Computed values

When Cd1 O3 Zn2 (Cmc21) is calculated with B1WC, the mixing energy relative to ZnO and CdO in the P63mc structure is 0.146 meV atom⁻¹.